Simulation summary

compound  space group  case  method  remark  Huang-Rhys parameter for charge state 0, from the relaxed geometry of charge state -1  effective mode energy in charge state 0, one-dimensional 0/-1 configuration coordinate [meV]  Huang-Rhys parameter for charge state -1, from the relaxed geometry of charge state 0  effective mode energy in charge state -1, one-dimensional 0/-1 configuration coordinate [meV]  0 K emission peak width (FWHM) for capture of a CBM electron by the 0 charge state [eV]  emission bandwidth at 0 K for hole capture by a center of charge -1 [eV]
α-quartz silicon dioxide  P3221  F_O–Hf_Si center, net spin 1 μB at charge 0 and 0 μB at charge -1, in a metastable form at charge -1  HISS  it has rearranged away from the named sites; one charge is never the lowest (negative U); one vibration describes it poorly; such values missed their lab check  65  26  70  27  0.68  0.63